{"compound": "clean β-Si3N4(0001) surface", "system": "surface N atom (bonded to H and 2 Si; 0.4 Å below the adsorbate-free surface's top heavy atom; one of 3 alike) beside reacted SiMe4 (split into C4H9Si (on Si) and 3 × H (on N)), adsorbed at a surface density of 0.67 × 10¹⁴ per cm²", "method": "HSE06 ΔSCF on r²SCAN+rVV10 geometries", "remark": "its lab check passed, but had no case like this; the surface is metastable, as it has a lower form; other products may be lower", "core-level N 1s binding energy (from the vacuum level of the adsorbate-free surface, calibrated to one measured line) [eV]": 403.19, "core-level N 1s binding-energy shift (relative to the substrate's own line) [eV]": 0.53}